Computed values

Compound	Space group	Theory	Spin splitting ΔEVB [meV]	Coefficient α of the SOC-induced valence-band spin splitting [eV Å]	Spin-orbit-induced spin splitting in the conduction band [meV]	Spin-splitting coefficient αCB [eV Å]
tetragonal Cs₄AlSbCl₁₂	No. 123	r2SCAN with spin–orbit coupling	0.00	0.00	0.00	0.00
monoclinic TlLaSiSe₄	No. 4	r2SCAN with spin–orbit coupling	8	0.11	8	0.07